Computed values

We ran HSE06 hybrid DFT on O on C's site with added H near the interface of nitrided SiO2 on the polar faces of 4H-SiC (3.3 Å into the 4H-SiC from interface 1 (4H-SiC Si face (0001), SiO2 nitrided)) (remark: one site in one model) and found that its M_tot (spin) for charge state +3 is 0.00 μB.

We ran r2SCAN+rVV10 on perovskite BaZrO3 with 2 Y for Zr and 1 O vacancy in 8 formula units (lowest arrangement found, stress-free, space group Pmm2) (remark: not checked against measurements) and found that its average Ba bond length is 2.937 Å, its smallest nearest-neighbor distance around Ba is 2.755 Å, its effective coordination number (ECN) of barium is 10.6, its maximum displacement of barium atoms from their ideal sites is 0.13 Å, its average Zr bond length is 2.106 Å and its smallest nearest-neighbor distance around Zr is 2.076 Å.

When the reaction Ir(EtCp)(chd)* + O* → Ir(chd)* + cyclo[C(CH2CH3)(O)CHCHCHCH]* on Ir(111) precovered with 7.4 O per nm² (1.61 nm² cell, chd: 1,3-cyclohexadiene) is calculated with harmonic transition-state theory on r2SCAN+rVV10//rev-vdW-DF2 (remark: the same calculation in rev-vdW-DF2 missed its lab check on clean surfaces' barriers; includes a transfer of charge that depends on the cell, and is probably overstated; an adsorbed state may be short-lived; the path may rise further; only an estimate, as no saddle converged; may be too fast, as any rise to the separated fragments isn't counted), the log10 of the forward rate constant in s⁻¹ at 200 °C, per site at unit coverages is -3.9, the log10 of the forward rate constant in s⁻¹ at 300 °C, per site at unit coverages is -0.9 and the log10 of the forward rate constant in s⁻¹ at 400 °C, per site at unit coverages is 1.1.

We ran optB88-vdW//rev-vdW-DF2 on the conversion of adsorbed Rh(acac)(CO)2 into Rh(CH3C(O)CHC(CH2)O)(CO)2* and H* on Rh(211) pre-covered with 11.2 B atoms nm⁻² (1.78 nm² cell, acac: acetylacetonate) (remark: the same calculation in rev-vdW-DF2 missed its lab check on clean surfaces' barriers; it binds differently on the clean surface) and found that its change in apparent activation energy relative to the clean surface, both measured from the gas phase is 0.69 eV.

We ran r2SCAN+rVV10 on Hf0.75Zr0.25O2 with the monoclinic P21/c structure, Mg acceptors on 3.12% of the cation sublattice, O-site vacancies (1.56%) providing charge compensation (zero stress, one Hf23Zr8MgO63 special quasirandom structure (SQS)) (remark: not checked against measurements) and found that its relative energy (polar Pca2_1 phase = 0) is -40.6 meV per formula unit.

We ran r2SCAN+rVV10 on the reaction In(CH3)2* → InCH3* + CH3* (decomposition of an adsorbed fragment; the group's CH3 moves to a surface Ga atom that is three or more bonds from its site, and its In atom bonds to a surface As atom that is two bonds from its site) at two bonded surface atoms (Ga-CH3 and As-In(CH3)2) on otherwise clean GaAs(110) (1.35 nm² cell) (remark: the saddle covers only part of the step; the surface rearranged as it relaxed) and found that its ΔZPE‡ from the initial state of the path is -0.01 eV.

We ran r2SCAN meta-GGA on B on Ge's site next to N on Ge's site in diamond-cubic Ge (Fd-3m) (at the measured lattice, charge 0, C3v symmetry, local vibrational mode: the 3rd highest of 3) and found that its proportion of the vibrational mode's kinetic energy localised on the boron of the defect is 0.88, its fraction of the mode's kinetic energy on a Ge atom 2.08 Å from the defect's B atom (largest fraction among 3 such atoms) is 0.02, its 2nd highest kinetic energy distribution (KED) fraction among the 3 germanium atoms 2.08 Å from the defect's boron is 0.02, its 3rd largest fractional contribution to the mode kinetic energy among the 3 Ge neighbors 2.08 Å away from the B of the defect is 0.02 and its angle between ⟨111⟩ and the displacement of the defect B atom is 0 °.

When the etch step (*O)2SiF2 + HF(g) + NH3(g) → (*O)SiF3 + *OH + NH3(g) (HF breaking the Si-O back bond, with NH3 as the proton's relay; once the site has reacted with 1 HF) on amorphous SiO2 with 1.4 × 10¹⁴ free OH groups/cm² (at the Si atom initially bonded to two F (1.58, 1.58 Å) and two O (1.59, 1.61 Å), 1.59 Å bond cleaved, 1.45 nm² surface cell) is calculated with r2SCAN+rVV10 (remark: one patch of a glass that a learned potential made; one site of one small amorphous model; other bonds change too; the product has a lower form; the surface is metastable, as it has a lower form), the newly formed Si–F bond distance in the product state is 1.57 Å and the newly formed O–H bond distance in the product state is 0.96 Å.

We ran r2SCAN meta-GGA on an In atom (bonded to 5 O; 3.88 Å from the defect) at interstitial H (charge +1; as a hydroxyl; nearest metals Zn at 2.3 Å, In at 2.6 Å, Ga at 2.8 Å, Zn at 2.9 Å and Ga at 2.9 Å) in amorphous In-Ga-Zn oxide (In:Ga:Zn = 1:3:2) (remark: not checked against measurements; a learned potential made the glass; includes a lasting rearrangement of the glass; without the cell's charged background, about 0.2 eV higher per unit of positive charge; with the core hole its sign may differ) and found that its In 1s BE shift (initial state only) vs. mean In BE of the defect-free film is 0.19 eV and its initial-state contribution to the In 1s binding energy shift, referenced to the same atom with no defect present is 0.10 eV.

We ran HSE06 hybrid DFT on near-interface P_In in an Al2O3/InP(001) stack with an In-terminated InP surface (0.4 Å deep in InP, measured from interface 1 (upper cation-terminated (001) face of InP against Al2O3), 3 O + 2 P neighbours) (remark: one site in one model) and found that its M_tot (spin) for charge state +1 is 1 μB, its shortest interatomic distance from the P atom to a bonded neighbour, O, charge state +1 is 1.518 Å, its Q(P) from IAO analysis, charge state +1 is 1.25 e and its highest Hirshfeld atomic spin density, on P, q = +1 is 0.30 μB.

We ran r2SCAN+rVV10 on rev-vdW-DF2 geometries on an ordered monolayer of C6H6O (R-OH → RO* + H*, R = phenyl, H* on a surface anion) on bare wurtzite ZnO(10-10) (areal density 2.39 nm⁻², 2-molecule supercell) (remark: this kind of calculation missed its lab check; such changes were mostly too negative) and found that its work function shift relative to the uncoated surface, from the vacuum potential step in the absence of band bending is -0.53 eV.

When Sn on Hf's site next to interstitial N in monoclinic HfO2 (P21/c) (charge 0, spin 1/2, about C1 symmetry, nucleus: Hf with 6 O at 2.03 to 2.23 Å and 1 N at 2.41 Å, 2.41 Å from the atom with the most spin) is calculated with r2SCAN on HSE06 geometries, the Voronoi spin population of the atom is 0.026 electrons.

When the Sc_Hf-F_O complex in HfZrO4 (Pc) (alloy with ordered site occupancies, energetically preferred defect structure taken separately for each charge) is calculated with HSE06 hybrid DFT (remark: the supercell may bias an open shell's anisotropy; its two charges lie on unlike sites or axes; not checked against measurements), the Fermi level above EV at which the stable charge state changes between -1 and -2, for a hydrostatic volume change of -1.5% is 5.539 eV, the Fermi level above EV at which the stable charge state changes between -1 and -2, for a hydrostatic volume change of +1.5% is 5.452 eV, the ε(-1/-2) − E_VBM at +2% biaxial (001) strain is 5.486 eV, the defect level E(-1/-2) − Ev, uniaxially stressed along [100] to -1% strain is 5.488 eV and the defect level E(-1/-2) − Ev, uniaxially stressed along [100] to +1% strain is 5.525 eV.

We ran r2SCAN+rVV10 on the reaction S(g) → S(surface) on initially bare NiSi(010), in the setting Pnma, whose b is the shortest axis, after adsorbing 10.6 S per nm² (1.13 nm² cell) (remark: not checked against measurements; a rebuilt layer, which a real surface needn't reach; the starting surface has a lower form) and found that its average reaction energy from zero to this coverage is -4.46 eV.

When C_O near the a-HfO2/a-In2O3 interface (6.4 Å into the a-In2O3 from interface 1) is calculated with TASK (remark: one site in one model; one charge is only metastable; includes a wider rearrangement of the stack; an unsure charge correction; its depth differs with its charge; the same calculation in HSE06 missed its lab check), the (+6/+5) charge transition level above the a-In2O3 VBM is 5.23 eV and the (+6/+4) charge transition level above the a-In2O3 VBM is 2.98 eV.

When Ta(CH3)2(NH2)Cl2(ads) → Ta(CH3)(NH2)Cl2(ads) + CH3(ads) on ε-TaN(10-11) (N termination) is calculated with RPBE//rev-vdW-DF2 (remark: this method puts whole depositions too far uphill; a bond is so stretched that an adsorbate may be little more than its pieces), the reaction energy with each species adsorbed separately is -1.02 eV.

When Cl_i migration in cubic Nb (Im-3m) is calculated with RPBE on rescaled r2SCAN geometries (remark: not checked against measurements), the migration barrier for 3D diffusion without ZPE correction is 0.96 eV and the migration energy Em for three-dimensional diffusion including r2SCAN ZPE is 0.94 eV.

We ran r2SCAN meta-GGA on vacancy-mediated titanium diffusion in cubic Al (Fm-3m) (substitutional on the Al site, paired with V_Al) (remark: this method missed its lab check on differences between solutes) and found that its activation energy for diffusion including vacancy formation, thermal equilibrium vacancies is 2.35 eV and its diffusion activation energy at constant vacancy concentration is 1.61 eV.

When the Zn_Ga-Sn_Ga complex in GaN (charge 0, atom: Sn with 4 N at 2.02 to 2.05 Å, part of the defect) is calculated with r2SCAN meta-GGA, the ground-state Bader charge of Sn is 2.00 e.

When Ge_i migration in tetragonal TiTaN2 (I41/amd) (alloy with an ordered atomic arrangement) is calculated with r2SCAN meta-GGA, the Bader charge on Ge at the saddle point is 0.04 e, the transition-state germanium magnetic moment is 0 μB, the relaxation volume ΔV_rel at the transition state is 27.2 Å^3, the nearest germanium-nitrogen distance at the transition state is 1.82 Å and the nearest germanium-titanium distance at the transition state is 2.21 Å.

When the etch step (*C)3Si• + COF2(g) → (*C)3SiF + COF(g) (the dangling bond taking F from COF2) on H/4H-SiC(0001) at a coverage of one H on every surface Si site (simulation cell of 0.98 nm²) is calculated with r2SCAN+rVV10 (remark: this method missed its lab check on barriers; on the hexagonally stacked one of this polytype's two terraces; semilocal DFT tends to lower or remove radicals' barriers), the activation energy Ea with respect to the adsorbed reactant state is 0.91 eV, the barrier height relative to the separated reactants is 0.75 eV, the reverse activation energy relative to the adsorbed products is 2.26 eV and the overall energy barrier (largest increase from any state to a subsequent one, including desorption) is 0.91 eV.

When the Hf_Ge-F_O complex in alpha-quartz GeO2 (charge +1, atom: O with 1 Ge at 1.74 Å and 1 Hf at 1.89 Å, 1.9 Å from the defect) is calculated with r2SCAN ΔSCF (remark: such values missed their lab check), the O 1s BE shift vs. pristine crystal is 0.00 eV, the O 1s initial-state CLS vs. defect-free bulk is 0.13 eV and the final-state term of the O 1s CLS (referenced to the defect-free bulk) is -0.13 eV.

We ran r2SCAN meta-GGA on a vacancy of Ni in amorphous Ni55W45 (mean over sites) (remark: not checked against measurements; a learned potential made the glass; sites were chosen for an easy hop of the host's atom) and found that its jump barrier of a neighbouring Ni atom into the vacant site is 0.80 eV.

When the reaction Co(acac)3* → Co(acac)2* + acac* on Si-terminated CoSi2(111) precovered with 4.0 Si per nm² (1.49 nm² cell, acac: acetylacetonate) is calculated with optB88-vdW//rev-vdW-DF2 (remark: the same calculation in rev-vdW-DF2 missed its lab check on clean surfaces' barriers; DFT didn't follow the whole path), the barrier height from the adsorbed reactant to the transition state is 0.18 eV and the ETS − E(gas-phase reactant) is -1.41 eV.

We ran r2SCAN with semicore states on a Zn atom (bonded to 4 O at 1.92 to 2.04 Å) in InGaZnO4 (amorphous, quench rate = 3 K/ps) (defect-free, melt-quenched sample 6) (remark: such values missed their lab check; a learned potential made the glass) and found that its nuclear quadrupole coupling constant C_Q of ⁶⁷Zn is 16.7 MHz.

When the reactant complex of the gas-phase silylation Ni(tmeda)Cl2 + SiH2Cl2 → Ni(SiHCl2)(tmeda)Cl + HCl (triplet; tmeda: tetramethylethylenediamine) is calculated with PW6B95-D3(BJ)//ωB97X-D3(BJ) (remark: not checked against measurements), the H − H(separated reactants) at 298 K is -28.3 kJ mol⁻¹.

When an O atom (of a hydroxyl; neighbours In at 2.12 Å (which has 6 O), In at 2.17 Å (6 O), In at 2.34 Å (6 O); H at 0.998 Å; 1.0 Å from the defect) at interstitial H (charge +1; as a hydroxyl; nearest metals In at 2.4 Å, In at 2.4 Å, In at 2.7 Å, Ga at 2.7 Å and Ga at 2.9 Å) in amorphous InGaO_x (In/Ga = 2/1) is calculated with LAK on r2SCAN geometries (remark: such values missed their lab check; a learned potential made the glass), the NQCC C_Q for ¹⁷O is -4.62 MHz and the quadrupolar asymmetry is 0.40.

When the ligand transfer F* + TiCl4 → Cl* + TiFCl3, which hands Cl to the added Zr atom (originally bonded to 6 F; already with 1 Cl in place of as many F) on β-ZrF4(100) with one added ZrF4 unit (1.54 nm² cell) is calculated with RPBE//r2SCAN+rVV10 (remark: not checked against measurements), the ΔE_ads before reaction (negative if bound) is 1.02 eV, the reaction energy at infinite separation of both reactants and products is 0.14 eV, the reaction energy from the separated reactants to the adsorbed products, before desorption is 0.54 eV and the E_des(product) is -0.40 eV.

When the aqueous conversion of [Co(C6H6O7)(H2O)3]⁺ (octahedral, singlet, ligand bound by 1 alcohol OH and 2 carboxyl O, protonated at carboxyl O and coordinated alcohol O) to [Co(C6H6O7)(H2O)3]⁺ (octahedral, singlet, ligand bound by 1 alcohol O and 2 carboxyl O, protonated at carboxyl O ×2) (ligand, in any protonation state: citrate) is calculated with r2SCAN-D4/SMD//B3LYP-D4 with no outer waters (remark: not checked against measurements; a species may have a lower form), the change in standard Gibbs free energy at 25 °C is -3.9 kJ mol⁻¹.

We ran ωB97X-D3(BJ) on gaseous LaCp2Br⁺ (doublet, cation of: bromobis(cyclopentadienyl)lanthanum) and found that its shortest center-to-ligand La-C distance is 2.698 Å, its longest La–C distance from the central atom to a ligand is 2.966 Å, its La–Br separation is 2.730 Å, its smallest angle at La between Br and a Cp ring centroid is 91 °, its ∠(Br–La–Cp)_max is 117 ° and its angle subtended at La by the centres of the cyclopentadienyl rings is 126 °.

When an O atom (bonded to 3 Ga; 3.12 Å from the defect) at an O vacancy with one H 3.9 Å away (charge +1; as H on metal; the missing O was bonded to 3 Ga; the metals nearest to the vacant site are Ga at 1.8 Å, Ga at 2.1 Å, Ga at 2.4 Å, Ga at 2.9 Å and Ga at 3.2 Å) in amorphous GaZnO_x (Ga/Zn = 5/1) is calculated with HSE06 on r2SCAN geometries (remark: such values missed their lab check; a learned potential made the glass), the NQCC C_Q for ¹⁷O is 6.00 MHz.

When the reaction Mo(NH2)(HI)I3* → Mo(NH2)I3* + HI* on Mo/N-terminated β-Mo2N(001) is calculated with harmonic transition-state theory on RPBE//rev-vdW-DF2 (remark: the program warned about an electronic state; close to its periodic image, so may depend on the cell's size; only an estimate, as no saddle converged), the log₁₀(k_−1/s⁻¹), reverse step, per site with θ = 1 for each reacting adsorbate, T = 300 °C is 10.9.